{"compound": "SiGeCOS", "space_group": "Cc", "method": "LAK", "remark": "doubtful: it includes the strain energy of another functional's geometry", "Ge2COS–Si2COS mixing energy (Cc endmembers as reference) [meV per atom]": 8.971}